Simulation summary

Calculations on the TS of the oxidative addition PtCl2(CO)2(g) + HF(g) → PtHCl2F(CO)2(g) (singlet pathway) with ωB97X-D3(BJ) yield a F-H distance (breaking bond) of 1.38 Å, a F-H Mayer bond order (breaking bond) of 0.30, a Pt-F distance (forming bond) of 2.08 Å, a Pt-F Mayer bond order (forming bond) of 0.43, a Pt-H distance (forming bond) of 1.62 Å and a Pt-H Mayer bond order (forming bond) of 0.56.